## SnTiO4 (space group P-421m, tetragonal), put: acceptor, on: cation, density: saturated, kelvin: 300, level: hse06-edges
py-sc-fermi, on r²SCAN's energies with HSE06's band edges results
log10 of the free hole concentration in cm⁻³ at room temperature: 3.7
Fermi energy EF above the valence band maximum at room temperature: 0.95 eV

## ordered Mg0.25Zn0.75O (space group Pmn21, orthorhombic), put: acceptor, on: cation, density: saturated, kelvin: 300, level: hse06-edges
py-sc-fermi, on r²SCAN's energies with HSE06's band edges results
log10 of the free hole concentration in cm⁻³ at room temperature: 3.4
log₁₀(NA/cm⁻³) for all dissolved acceptor atoms: 18.6
Fermi energy EF above the valence band maximum at room temperature: 1.00 eV

## CdMgSeS (space group P3m1, trigonal)
py-sc-fermi, on r²SCAN's energies with HSE06's band edges results
log10 of the free hole concentration in cm⁻³ at room temperature: 3.7